Relaxed structures from a DFT study of these cases:
- tetrakis(dimethylamido)hafnium adsorbed on a full inhibitor layer of butylphosphonic acid (bound by BuPO3H2 → PC4H10O3* + H*; 2.8 per nm²) on wurtzite CoO(0001) with 5.7 bridging OH per nm² (a model of cobalt's native oxide)
- the reaction O-H* + Hf(NMe2)4 → O-Hf(NMe2)3* + HNMe2 (Hf(NMe2)4 = tetrakis(dimethylamido)hafnium) at a full inhibitor layer of butylphosphonic acid (bound by BuPO3H2 → PC4H10O3* + H*; 2.8 per nm²) on wurtzite CoO(0001) with 5.7 bridging OH per nm² (a model of cobalt's native oxide)
- the reaction [C4H9O3P]H* + Hf(NMe2)4 → [C4H9O3P]Hf(NMe2)3* + HNMe2 (Hf(NMe2)4 = tetrakis(dimethylamido)hafnium) at a full inhibitor layer of butylphosphonic acid (bound by BuPO3H2 → PC4H10O3* + H*; 2.8 per nm²) on wurtzite CoO(0001) with 5.7 bridging OH per nm² (a model of cobalt's native oxide)
- tetrakis(dimethylamido)hafnium adsorbed on a full inhibitor layer of butylphosphonic acid (bound by BuPO3H2 → PC4H10O3* + H*; 2.8 per nm²), less one molecule per cell, on wurtzite CoO(0001) with 5.7 bridging OH per nm² (a model of cobalt's native oxide)
- the reaction O-H* + Hf(NMe2)4 → O-Hf(NMe2)3* + HNMe2 (Hf(NMe2)4 = tetrakis(dimethylamido)hafnium) at a full inhibitor layer of butylphosphonic acid (bound by BuPO3H2 → PC4H10O3* + H*; 2.8 per nm²), less one molecule per cell, on wurtzite CoO(0001) with 5.7 bridging OH per nm² (a model of cobalt's native oxide)
- the reaction [C4H9O3P]* + Hf(NMe2)4 → NMe2* + [C4H9O3P]Hf(NMe2)3* (Hf(NMe2)4 = tetrakis(dimethylamido)hafnium) at a full inhibitor layer of butylphosphonic acid (bound by BuPO3H2 → PC4H10O3* + H*; 2.8 per nm²), less one molecule per cell, on wurtzite CoO(0001) with 5.7 bridging OH per nm² (a model of cobalt's native oxide)

They can include metastable forms and reference structures, such as a clean host or a free molecule. Learned potentials proposed many of the starting structures, and made any amorphous part.

A slab (C12Co48H49O65P3), relaxed in r2SCAN+rVV10 with the first 40 atoms held:
177
Lattice="12.7368 0 0 -6.3684 11.0304 0 0 0 27.5" pbc="T T F"
H 1.754 0.906 6
H 8.122 0.905 6.001
H 0.161 3.662 6
H 6.529 3.664 6.001
H -1.429 6.42 6.001
H 4.937 6.42 6
H -3.023 9.176 6.001
H 3.343 9.177 6.001
O 1.616 0.841 6.953
O 7.983 0.842 6.953
O 4.662 0.851 7.036
O 11.029 0.853 7.035
O 0.023 3.599 6.952
O 3.07 3.609 7.035
O 6.391 3.6 6.953
O 9.437 3.61 7.036
O -1.568 6.356 6.953
O 1.477 6.366 7.035
O 4.799 6.357 6.953
O 7.845 6.368 7.035
O -3.161 9.113 6.953
O -0.115 9.124 7.035
O 3.206 9.114 6.953
O 6.253 9.125 7.036
Co -0.131 1.685 7.573
Co 6.237 1.686 7.574
Co -1.722 4.443 7.574
Co 4.645 4.444 7.574
Co -3.314 7.199 7.574
Co 3.053 7.201 7.574
Co -4.906 9.958 7.574
Co 1.461 9.959 7.574
Co 3.227 1.888 7.74
Co 9.595 1.89 7.74
Co 1.635 4.645 7.739
Co 8.002 4.647 7.74
Co 0.044 7.403 7.741
Co 6.411 7.405 7.739
Co -1.549 10.16 7.74
Co 4.818 10.162 7.739
O 0.011 1.815 9.532
O 6.358 1.861 9.52
O -1.634 4.596 9.526
O -3.191 7.349 9.524
O 3.12 7.35 9.535
O -4.821 10.123 9.545
O 1.547 10.134 9.54
O 4.716 4.554 9.556
O 3.122 1.821 9.686
O 9.496 1.841 9.675
O 1.515 4.58 9.682
O 7.901 4.58 9.681
O -0.05 7.338 9.686
O 6.283 7.351 9.67
O -1.647 10.088 9.665
O 4.722 10.076 9.663
Co 4.776 0.934 10.231
Co 11.132 0.923 10.21
Co 4.677 6.401 10.205
Co 7.935 6.462 10.206
Co -3.265 9.169 10.238
Co 3.099 9.178 10.234
Co 1.54 0.884 10.333
Co 7.885 0.922 10.297
Co -0.101 3.635 10.251
Co 6.307 3.642 10.285
Co 3.108 3.666 10.309
Co 9.538 3.701 10.303
Co -1.654 6.394 10.28
Co 1.556 6.431 10.311
Co -0.025 9.206 10.272
Co 6.344 9.211 10.298
O 11.12 0.899 12.136
O 4.852 0.957 12.133
O 7.91 6.532 12.141
O 7.943 0.932 12.239
O -0.111 3.531 12.179
O 9.529 3.758 12.246
O -1.599 6.333 12.232
O 4.724 6.364 12.176
O -3.212 9.134 12.177
O 3.185 9.146 12.188
O -0.038 9.207 12.234
O 6.345 9.241 12.247
O 1.659 0.866 12.327
O 6.349 3.639 12.268
O 3.03 3.69 12.307
O 1.542 6.439 12.264
Co 4.717 4.523 12.593
Co 9.554 1.893 12.762
Co 7.918 4.698 12.775
Co -3.171 7.319 12.82
Co 3.148 7.327 12.838
Co -0.08 7.377 12.832
Co 6.294 7.37 12.803
Co -1.635 10.131 12.836
Co 1.59 10.11 12.786
Co 0.003 1.734 12.862
Co 3.27 1.819 12.894
Co 1.398 4.568 12.904
Co 4.745 10.127 12.869
Co -4.741 10.063 12.99
Co -1.563 4.547 13.136
Co 6.36 1.84 13.154
O 6.121 0.305 14.527
O 0.359 4.941 14.471
O -2.537 10.41 14.602
O 9.785 1.698 14.715
O 4.151 1.906 14.666
O 7.882 5.253 14.718
O 6.043 7.44 14.748
O -0.398 1.613 14.784
O 7.347 2.667 14.845
O -3.151 7.139 14.817
O 3.526 7.283 14.794
O -0.313 7.352 14.845
O 1.935 9.817 14.778
O 4.556 10.503 14.826
O -2.379 4.729 14.948
H -0.053 6.374 14.943
H 4.546 7.388 14.931
H 7.024 8.628 14.935
O -4.997 9.356 14.869
H 8.23 2.266 15.013
H 7.479 3.636 14.956
H -1.275 7.382 15.026
H 2.822 10.208 14.973
P 4.705 0.54 15.132
H 0.141 4.211 15.062
H 6.492 6.643 15.073
H -4.154 8.928 15.101
H 1.219 10.4 15.114
P 11.026 0.961 15.253
P 9.249 5.703 15.306
H 3.054 7.964 15.289
H 1.05 1.192 16.121
H -4.875 10.791 16.167
O 1.524 0.572 16.694
C 4.839 0.481 16.914
H -0.975 9.418 16.885
C 10.971 1.08 17.038
H 0.377 10.518 17.004
C 8.996 5.738 17.083
H 8.816 0.956 17.177
H 5.257 1.439 17.239
H 11.071 2.15 17.247
H 3.822 0.414 17.309
H 8.543 4.774 17.339
H 8.233 6.501 17.279
H 11.864 0.59 17.435
C -0.643 10.348 17.362
H 3.286 10.469 17.484
C 9.696 0.518 17.666
H -1.771 5.188 17.749
H -2.029 6.923 17.682
C -2.508 5.973 17.95
H 0.168 8.119 18.755
H 1.423 9.337 18.903
C -0.585 10.148 18.87
H 8.546 2.666 19.031
C 9.613 0.787 19.169
H 10.295 2.858 19.168
C 0.42 9.065 19.24
H -1.58 9.889 19.246
H 6.057 0.063 19.352
C -2.876 5.976 19.432
C 9.445 2.262 19.506
H 8.768 0.229 19.583
H 9.271 5.079 19.646
H -3.536 6.827 19.632
H 10.512 0.392 19.654
H -1.003 5.178 20.174
H -1.092 6.937 20.205
H 0.464 8.893 20.317
C -1.669 6.024 20.356
H 9.35 2.416 20.582
H -1.971 5.991 21.404

A slab (C20Co48H73HfN4O65P3), relaxed in r2SCAN+rVV10 with the first 40 atoms held:
214
Lattice="12.7368 0 0 -6.3684 11.0304 0 0 0 30" pbc="T T F"
H 1.754 0.906 6
H 8.122 0.905 6.001
H 0.161 3.662 6
H 6.529 3.664 6.001
H -1.429 6.42 6.001
H 4.937 6.42 6
H -3.023 9.176 6.001
H 3.343 9.177 6.001
O 1.616 0.841 6.953
O 7.983 0.842 6.953
O 4.662 0.851 7.036
O 11.029 0.853 7.035
O 0.023 3.599 6.952
O 3.07 3.609 7.035
O 6.391 3.6 6.953
O 9.437 3.61 7.036
O -1.568 6.356 6.953
O 1.477 6.366 7.035
O 4.799 6.357 6.953
O 7.845 6.368 7.035
O -3.161 9.113 6.953
O -0.115 9.124 7.035
O 3.206 9.114 6.953
O 6.253 9.125 7.036
Co -0.131 1.685 7.573
Co 6.237 1.686 7.574
Co -1.722 4.443 7.574
Co 4.645 4.444 7.575
Co -3.314 7.199 7.574
Co 3.053 7.201 7.575
Co -4.906 9.958 7.574
Co 1.461 9.959 7.574
Co 3.227 1.888 7.74
Co 9.595 1.89 7.74
Co 1.635 4.645 7.739
Co 8.002 4.647 7.74
Co 0.044 7.403 7.741
Co 6.411 7.405 7.74
Co -1.549 10.16 7.74
Co 4.818 10.162 7.739
O 0.055 1.796 9.522
O -1.667 4.61 9.509
O -3.208 7.374 9.517
O 3.142 7.354 9.529
O 1.58 10.117 9.525
O -4.797 10.158 9.548
O 6.3 1.786 9.565
O 4.705 4.547 9.551
O 3.176 1.817 9.717
O 9.483 1.817 9.672
O 1.532 4.588 9.671
O 7.859 4.567 9.669
O -0.056 7.348 9.679
O 6.301 7.346 9.664
O 4.733 10.073 9.658
O -1.63 10.165 9.701
Co 11.15 0.929 10.166
Co -0.107 3.643 10.15
Co 4.693 6.392 10.193
Co 7.942 6.447 10.208
Co -3.238 9.196 10.223
Co -0.011 9.227 10.246
Co 6.368 9.21 10.249
Co 7.876 0.886 10.298
Co 6.276 3.599 10.26
Co 3.111 3.658 10.334
Co 9.506 3.692 10.256
Co -1.672 6.411 10.252
Co 1.565 6.447 10.279
Co 3.116 9.173 10.255
Co 1.591 0.909 10.378
Co 4.75 0.954 10.49
O 11.149 0.896 12.093
O -0.2 3.53 12.052
O 7.913 6.457 12.139
O 7.931 0.802 12.243
O 6.283 3.529 12.233
O 9.426 3.685 12.188
O 4.775 6.334 12.151
O -1.631 6.35 12.189
O 1.563 6.481 12.232
O -3.205 9.108 12.165
O 3.221 9.126 12.199
O -0.013 9.236 12.19
O 6.379 9.211 12.197
O 2.965 3.73 12.302
O 1.728 0.926 12.396
O 4.698 1.005 12.481
Co 4.702 4.497 12.641
Co 9.536 1.821 12.69
Co -0.091 7.394 12.74
Co 0.03 1.772 12.766
Co 1.27 4.607 12.764
Co 7.818 4.618 12.757
Co 3.211 7.29 12.827
Co 6.327 7.349 12.792
Co -4.731 10.085 12.85
Co -1.637 10.097 12.841
Co 4.797 10.125 12.803
Co -3.198 7.288 12.852
Co -1.704 4.526 13.035
Co 1.606 10.001 12.973
Co 6.415 1.713 13.134
Co 3.167 2.034 13.321
O -0.003 4.982 14.22
H 4.621 4.468 14.467
O 9.835 1.535 14.631
O 0.207 10.82 14.638
O -0.354 1.816 14.712
O 7.449 2.453 14.712
H 2.324 4.702 14.723
O 7.74 5.07 14.729
O -0.276 7.378 14.747
O 6.214 7.51 14.74
O -1.972 9.572 14.716
H -0.221 6.357 14.788
O -3.273 6.938 14.804
O 3.681 7.181 14.783
O -4.783 9.403 14.772
O 2.484 9.644 14.812
O 4.928 10.545 14.79
H 8.327 2.049 14.915
H 7.534 3.428 14.876
H -0.168 4.279 14.858
O -2.54 4.499 14.868
H 4.691 7.342 14.9
H 7.246 8.662 14.885
H 3.401 10.029 14.911
H 5.434 2.924 15.028
H -1.187 7.647 14.965
H -3.907 9.008 14.955
H 6.633 6.692 15.056
P 11.158 1.006 15.193
N 3.34 2.898 15.223
C 4.601 3.594 15.209
H 3.212 7.904 15.231
P 9.138 5.508 15.281
H 1.848 10.192 15.307
C 2.345 3.921 15.502
P -0.991 10.451 15.534
H 0.992 1.239 15.625
H 1.358 3.479 15.614
H -4.762 10.842 15.751
O 4.671 0.689 15.979
O 1.637 0.71 16.145
H 4.799 4.139 16.144
H 1.117 8.389 16.346
H 2.581 4.466 16.421
H 6.449 1.978 16.887
C 11.103 1.198 16.968
C -0.561 9.531 17.048
H 11.085 2.283 17.127
C 8.97 5.492 17.067
H -1.287 8.714 17.092
H -3.718 9.493 17.061
H 8.984 0.815 17.172
C 0.843 8.974 17.223
H 8.612 4.487 17.319
H 8.163 6.184 17.333
H 1.556 9.798 17.315
H 12.052 0.835 17.37
Hf 3.363 1.618 17.352
H 6.641 3.618 17.52
H -1.689 5.149 17.547
H 3.648 10.477 17.583
C 9.922 0.535 17.668
H -2.183 6.831 17.664
H 2.679 6.955 17.706
C 6.333 2.59 17.779
C -2.507 5.805 17.869
H -0.82 10.202 17.875
C -3.738 9.65 18.141
N 4.975 2.554 18.281
H 1.148 4.69 18.254
H 2.917 4.629 18.381
H 0.286 7.24 18.354
C 0.984 8.079 18.446
H 7.048 2.238 18.54
N 1.988 2.746 18.473
H -4.778 9.495 18.483
N -3.221 10.944 18.504
C 2.403 7.546 18.584
H -3.138 8.841 18.59
C 1.995 4.162 18.733
H 3.126 8.361 18.67
H -0.078 2.591 18.942
H 0.841 1.07 19.014
C 9.839 0.931 19.14
H 9.678 2.014 19.2
C 0.895 2.143 19.207
H 0.691 8.627 19.35
H 7.767 0.334 19.416
C -2.756 5.629 19.364
H 5.259 4.284 19.479
H 9.683 4.59 19.548
H 2.517 6.907 19.461
H 10.807 0.742 19.617
C 4.95 3.228 19.564
H 9.123 6.245 19.655
H 1.92 4.376 19.813
C 8.74 0.198 19.896
H -0.675 5.402 19.94
H 2.573 10.157 19.937
C -2.939 10.983 19.922
H 3.956 3.199 20.007
H -1.301 7.041 20.128
H 3.783 0.938 20.228
C -1.555 5.984 20.228
H -2.165 10.246 20.201
H 1.014 2.285 20.295
H 5.653 2.754 20.269
H -3.832 10.746 20.524
H 8.657 0.56 20.922
H -1.755 5.787 21.283

A slab (C20Co48H73HfN4O65P3), relaxed in r2SCAN+rVV10 with the first 40 atoms held:
214
Lattice="12.7368 0 0 -6.3684 11.0304 0 0 0 30" pbc="T T F"
H 1.754 0.906 6
H 8.122 0.905 6.001
H 0.161 3.662 6
H 6.529 3.664 6.001
H -1.429 6.42 6.001
H 4.937 6.42 6
H -3.023 9.176 6.001
H 3.343 9.177 6.001
O 1.616 0.841 6.953
O 7.983 0.842 6.953
O 4.662 0.851 7.036
O 11.029 0.853 7.035
O 0.023 3.599 6.952
O 3.07 3.609 7.035
O 6.391 3.6 6.953
O 9.437 3.61 7.036
O -1.568 6.356 6.953
O 1.477 6.366 7.035
O 4.799 6.357 6.953
O 7.845 6.368 7.035
O -3.161 9.113 6.953
O -0.115 9.124 7.035
O 3.206 9.114 6.953
O 6.253 9.125 7.036
Co -0.131 1.685 7.573
Co 6.237 1.686 7.574
Co -1.722 4.443 7.574
Co 4.645 4.444 7.575
Co -3.314 7.199 7.574
Co 3.053 7.201 7.575
Co -4.906 9.958 7.574
Co 1.461 9.959 7.574
Co 3.227 1.888 7.74
Co 9.595 1.89 7.74
Co 1.635 4.645 7.739
Co 8.002 4.647 7.74
Co 0.044 7.403 7.741
Co 6.411 7.405 7.74
Co -1.549 10.16 7.74
Co 4.818 10.162 7.739
O 0.055 1.786 9.526
O -1.66 4.591 9.514
O -3.217 7.373 9.52
O 3.134 7.351 9.529
O 1.574 10.123 9.523
O -4.801 10.161 9.55
O 6.309 1.796 9.56
O 4.708 4.543 9.551
O 3.16 1.813 9.714
O 9.497 1.821 9.672
O 1.518 4.577 9.672
O 7.87 4.565 9.671
O 6.3 7.338 9.662
O -0.063 7.351 9.676
O 4.721 10.065 9.663
O -1.637 10.166 9.696
Co 11.154 0.922 10.176
Co -0.108 3.621 10.18
Co -1.676 6.401 10.231
Co 4.688 6.39 10.186
Co 7.937 6.441 10.218
Co -3.244 9.199 10.225
Co -0.015 9.233 10.24
Co 6.367 9.205 10.237
Co 7.886 0.894 10.294
Co 6.285 3.604 10.268
Co 3.109 3.656 10.323
Co 9.509 3.688 10.278
Co 1.555 6.44 10.266
Co 3.099 9.169 10.258
Co 1.585 0.906 10.403
Co 4.749 0.963 10.465
O 11.173 0.88 12.103
O -0.201 3.481 12.089
O 4.753 6.344 12.142
O 7.969 0.821 12.227
O 6.298 3.56 12.242
O 9.428 3.683 12.211
O -1.636 6.333 12.168
O 1.536 6.463 12.217
O 7.899 6.456 12.152
O -3.207 9.128 12.171
O 3.154 9.116 12.207
O -0.029 9.238 12.18
O 6.387 9.2 12.186
O 2.966 3.73 12.288
O 1.726 0.916 12.429
O 4.711 1.04 12.439
Co 4.697 4.504 12.632
Co 9.569 1.817 12.71
Co 1.265 4.591 12.749
Co -0.108 7.398 12.71
Co 4.766 10.084 12.736
Co 7.832 4.629 12.812
Co -3.195 7.295 12.8
Co 3.177 7.278 12.819
Co 6.307 7.347 12.799
Co -1.639 10.133 12.819
Co 0.027 1.741 12.858
Co -4.74 10.073 12.889
Co -1.696 4.521 13.035
Co 1.578 10.023 13.013
Co 6.442 1.745 13.129
Co 3.197 2.035 13.304
O 0.007 4.982 14.227
H 4.597 4.566 14.446
O 0.227 10.984 14.41
O 9.875 1.495 14.651
O 7.529 2.53 14.692
H 2.324 4.654 14.671
O -0.287 7.378 14.718
O 6.117 7.483 14.746
O -1.94 9.758 14.74
O 4.835 10.388 14.718
O -0.324 1.593 14.827
O 7.756 5.16 14.796
H -0.208 6.354 14.752
O -3.237 7.017 14.767
O 3.613 7.087 14.772
O -4.833 9.338 14.802
H 8.392 2.108 14.92
H 7.6 3.491 14.919
H -0.159 4.312 14.899
O -2.543 4.561 14.854
H 4.621 7.281 14.899
H 7.127 8.672 14.901
O 2.392 9.54 14.915
H 3.346 9.853 14.927
H 5.508 3.068 14.99
H -1.204 7.607 14.952
H -4.032 8.798 14.964
H 6.568 6.683 15.069
P 11.131 0.824 15.217
N 3.418 2.912 15.195
C 4.637 3.685 15.175
P 9.171 5.596 15.289
H 3.108 7.738 15.282
C 2.359 3.877 15.45
H 1.879 10.174 15.436
P -0.858 10.598 15.447
H 1.394 3.377 15.524
H 1.088 1.144 15.675
H -4.565 10.802 15.783
O 4.946 0.836 16.048
O 1.852 0.694 16.103
H 4.805 4.238 16.113
H 0.405 8.792 16.326
H 2.53 4.433 16.375
C -0.171 9.6 16.777
H 6.575 2.332 16.898
C 10.931 0.776 17.001
H -3.342 9.549 16.983
C 9.162 5.662 17.082
H 9.849 0.749 17.176
H -1.04 9.127 17.246
H 4.926 9.695 17.232
Hf 3.52 1.699 17.338
H -1.48 5.209 17.278
H -1.842 6.927 17.277
H 11.277 1.735 17.398
H 8.798 4.69 17.427
H 8.434 6.415 17.406
H 1.493 10.846 17.415
H 6.664 3.94 17.641
H 6.317 10.69 17.592
C -2.186 5.958 17.655
C 5.231 10.631 17.712
C 6.415 2.879 17.824
H 1.494 7.592 17.823
C 0.615 10.345 17.851
H 2.866 8.698 17.959
C -3.423 9.684 18.064
H 1.151 4.702 18.186
H 6.357 0.108 18.267
N 5.055 2.731 18.302
N 2.09 2.808 18.407
H 2.919 4.743 18.354
H -4.461 9.445 18.357
C 2.002 8.289 18.495
H -2.79 8.91 18.53
N -3.017 11.005 18.471
H 0 2.532 18.633
H 7.144 2.513 18.568
C 2.016 4.222 18.682
H 0.997 1.076 18.854
C 0.96 2.152 19.025
C 1.074 9.404 18.965
C -2.146 5.965 19.182
C 4.866 10.589 19.192
H 2.383 7.708 19.337
H 3.775 10.545 19.284
H -1.808 3.838 19.425
H 5.219 8.463 19.434
H 0.187 8.967 19.437
H -1.144 6.275 19.497
C 4.964 3.362 19.605
H 9.234 4.309 19.596
H 5.213 4.436 19.557
H -2.838 6.727 19.559
H 11.541 0.495 19.67
H 1.572 9.993 19.742
H 1.9 4.42 19.761
C -2.476 4.616 19.807
C 3.534 0.023 19.905
C 5.494 9.406 19.914
H 6.584 9.476 19.904
H 3.964 3.265 20.021
H 0.934 2.322 20.116
H 3.802 1.027 20.234
H -2.037 10.367 20.238
H 5.677 2.908 20.312
H -3.751 10.761 20.445
H -2.363 4.646 20.891
H 5.174 9.357 20.956

A slab (C12Co48H49O65P3), relaxed in r2SCAN+rVV10 with the first 40 atoms held:
177
Lattice="12.7368 0 0 -6.3684 11.0304 0 0 0 27.5" pbc="T T F"
H 1.754 0.906 6
H 8.122 0.905 6.001
H 0.161 3.662 6
H 6.529 3.664 6.001
H -1.429 6.42 6.001
H 4.937 6.42 6
H -3.023 9.176 6.001
H 3.343 9.177 6.001
O 1.616 0.841 6.953
O 7.983 0.842 6.953
O 4.662 0.851 7.036
O 11.029 0.853 7.035
O 0.023 3.599 6.952
O 3.07 3.609 7.035
O 6.391 3.6 6.953
O 9.437 3.61 7.036
O -1.568 6.356 6.953
O 1.477 6.366 7.035
O 4.799 6.357 6.953
O 7.845 6.368 7.035
O -3.161 9.113 6.953
O -0.115 9.124 7.035
O 3.206 9.114 6.953
O 6.253 9.125 7.036
Co -0.131 1.685 7.573
Co 6.237 1.686 7.574
Co -1.722 4.443 7.574
Co 4.645 4.444 7.574
Co -3.314 7.199 7.574
Co 3.053 7.201 7.574
Co -4.906 9.958 7.574
Co 1.461 9.959 7.574
Co 3.227 1.888 7.74
Co 9.595 1.89 7.74
Co 1.635 4.645 7.739
Co 8.002 4.647 7.74
Co 0.044 7.403 7.741
Co 6.411 7.405 7.739
Co -1.549 10.16 7.74
Co 4.818 10.162 7.739
O -0.024 1.854 9.526
O -1.644 4.579 9.533
O 4.729 4.566 9.542
O 3.143 7.349 9.533
O -3.191 7.36 9.52
O -4.81 10.106 9.527
O 1.551 10.135 9.536
O 6.321 1.836 9.558
O 3.145 1.819 9.692
O 9.458 1.818 9.667
O 1.515 4.587 9.681
O 7.88 4.562 9.684
O -0.024 7.34 9.682
O 6.323 7.331 9.663
O -1.628 10.136 9.683
O 4.718 10.074 9.663
Co 1.518 0.893 10.235
Co 11.106 0.928 10.189
Co -1.644 6.402 10.232
Co 4.704 6.41 10.209
Co 7.959 6.442 10.228
Co -3.235 9.184 10.231
Co 7.864 0.9 10.334
Co 6.285 3.63 10.293
Co -0.092 3.659 10.282
Co 3.117 3.678 10.275
Co 9.516 3.673 10.283
Co 1.583 6.435 10.323
Co -0.016 9.212 10.275
Co 3.09 9.174 10.251
Co 6.346 9.192 10.261
Co 4.758 0.944 10.376
O 11.1 0.902 12.114
O 1.551 0.832 12.192
O -0.049 3.614 12.234
O 9.495 3.656 12.226
O -1.573 6.344 12.174
O 4.825 6.321 12.167
O 7.977 6.478 12.163
O 3.139 9.127 12.196
O -3.195 9.154 12.171
O -0.055 9.193 12.221
O 6.32 9.167 12.202
O 7.928 0.858 12.277
O 4.752 1.01 12.323
O 6.386 3.603 12.301
O 3.046 3.7 12.273
O 1.626 6.451 12.271
Co 4.745 4.444 12.529
Co -0.034 1.777 12.812
Co 9.529 1.812 12.838
Co 7.947 4.661 12.832
Co -3.129 7.338 12.829
Co 3.26 7.304 12.845
Co -0.023 7.355 12.796
Co -4.787 10.043 12.841
Co 4.736 10.1 12.773
Co 3.092 1.84 12.858
Co -1.623 4.538 12.944
Co 6.371 7.323 12.853
Co -1.627 10.126 12.908
Co 1.472 4.613 13.023
Co 1.536 10.045 12.961
Co 6.392 1.796 13.205
O 6.361 0.058 14.407
O -0.292 1.5 14.742
O 4.677 10.391 14.746
O 9.879 1.582 14.79
O 2.584 1.94 14.78
O -2.141 4.658 14.825
O 0.872 5.015 14.764
O 8.077 5.089 14.798
O -3.033 7.03 14.773
O 3.809 7.14 14.76
O -0.167 7.282 14.79
O 6.325 7.484 14.789
O 2.222 9.549 14.834
O -4.826 9.647 14.798
O -2.153 9.933 14.813
O 7.379 2.543 14.855
H 0.203 6.315 14.933
H 4.817 7.314 14.917
H 3.159 9.906 14.92
H 1.748 1.522 15.042
H 7.568 3.5 15.003
H -1.121 7.275 14.999
H 7.373 8.821 14.967
H 8.212 2.078 15.077
H 6.781 6.698 15.127
H -3.889 9.517 15.068
P 11.152 0.833 15.233
H 0.399 4.298 15.2
P 9.471 5.59 15.272
H 3.286 7.696 15.35
H 3.371 1.599 15.363
H 1.643 10.093 15.386
P -1.13 10.892 15.48
O 4.631 1.154 15.956
H 0.026 9.084 16.482
H 7.783 0.225 16.914
C -0.379 10.023 16.872
C 11.211 0.787 17.025
C 9.456 5.637 17.066
H 5.772 9.879 17.128
H 0.538 0.176 17.162
H -1.867 7.248 17.207
H -1.14 5.653 17.323
H 10.225 0.474 17.387
H 11.367 1.814 17.373
H 9.311 4.611 17.413
H 8.578 6.214 17.376
H 3.048 9.293 17.531
C 5.933 10.88 17.543
C -2.002 6.252 17.64
H 1.679 8.183 17.643
H -1.191 9.755 17.557
C 0.672 10.849 17.618
H 6.552 0.699 18.043
C 2.263 8.922 18.198
C 1.395 10.066 18.713
H 2.755 8.399 19.021
C 5.978 10.801 19.063
C -2.011 6.369 19.163
H 6.867 8.828 19.176
H -4.698 10.146 19.201
H 2.019 10.758 19.288
H 0.651 9.672 19.415
H 4.996 10.486 19.437
H -0.211 0.77 19.475
H -1.101 6.893 19.472
H -2.85 7.004 19.47
H -1.281 4.367 19.562
C 7.051 9.837 19.553
H 9.702 4.519 19.682
C -2.091 5.028 19.881
H 7.083 9.788 20.642
H -2.011 5.153 20.962
